At the HSE06@PBE level, monoclinic GeSiAs₂O (No. 9) shows a computed energy band gap of 1.31 eV.

According to HSE06, monoclinic ordered W₀.₇₅Mo₀.₂₅Te₂ (No. 6) has a computed energy band gap of 0.00 eV.

At the r2SCAN level, a slab model of the (111) surface of Ta (about 13 Å thick, with Au for the outermost Ta) shows a computed energy band gap of 0.00 eV.

According to vdW-DF-cx, the orthorhombic HfZr₂CN₂ (001) surface (No. 71) (14.7 Å film) has a computed energy band gap of 0.00 eV.